cluster of 5 Co atoms on α-cristobalite SiO₂(101) with 4.9 surface Cl per nm², energetically best arrangement flat on the substrate
functional: r2SCAN+rVV10
remark: the flat form may be barely stable, or a saddle
shortest Co-Co distance within the cluster: 2.26 Å
shortest distance to a surface Cl atom: 2.44 Å
net Bader charge on the cluster: 0.14 e
net Hirshfeld spin moment on the cluster: 10.9 μB
adhesion energy against the free cluster frozen in this shape (positive if bound): 0.97 eV